Simulation summary

Calculations on trigonal CsScS₂O₈ in P3̄m1, #164 with PBEsol yield a total (electronic + ionic) dielectric constant of 7.9. Calculations on MgSe in R3m (+1% uniaxial strain along [1-100]) with PBEsol yield a total (electronic + ionic) dielectric constant of 7.3.